First-principles data

According to r²SCAN, Hf3ZrO (space group No. 146) has a magnetization M of 0.00 Bohr magnetons per atom.
According to r2SCAN+rVV10, the (100) surface of Ag5Ga (space group C2/m) has a vacuum work function of 4.67 eV.
According to r²SCAN, SrAlSi5O2N7 (space group No. 1) has a magnetization M of 0.00 Bohr magnetons per atom.
At the r2SCAN+rVV10 level, LaSc3Se6 (10-2) (space group No. 11) shows a γ_surf of 0.75 J m-2.